Simulation summary

one adsorbed Nb atom on an Pt(100) substrate was studied in transition-state theory on r²SCAN+rVV10 (remark: this method missed its lab check on barriers; the adatom is metastable, as it's lower once it enters or rearranges the surface; the prefactor is assumed, and may be tenfold off), where its per-path rate constant for adatom exchange with a surface atom at 25 °C equals 6.2e+07 s⁻¹, its per-path rate constant for adatom exchange with a surface atom at 100 °C equals 5.5e+08 s⁻¹, its per-path rate constant for adatom exchange with a surface atom at 250 °C equals 6.7e+09 s⁻¹ and its per-path rate constant for adatom exchange with a surface atom at 400 °C equals 2.7e+10 s⁻¹.